Calculated properties

formula  space group  system  theory  remark  CBM effective mass [mₑ]
trigonal ordered Cd0.75Zn0.25Se  P3m1  (0001) plane strained biaxially by -2.25%, remaining dimensions unchanged  GGA-PBE  -  0.08
tetragonal CaAg2GeO4  I-42m  +2.4% [100] uniaxial strain  GGA-PBEsol  doubtful: the gap is so narrow that the bands may be inverted  0.21
W2MoS3Se3  -  2D slab, in-plane strain: +3%, biaxial  GFN1-xTB (tight binding)  -  0.47
monoclinic ordered In0.5Al0.5P  Cm  -  GGA-PBEsol  doubtful  0.34
InAlSb2  P-4m2  -1% uniaxial strain along [100]  PBE+D3(BJ)  -  0.04
LuYTa2O8  C2  -  GGA-PBEsol  -  1.44
rhombohedral Li2TaNbO6  R-3  at 2.5 GPa  GGA-PBE  -  0.63
hexagonal MoSSe  P-6m2  -  PBE+D3(BJ)  -  0.65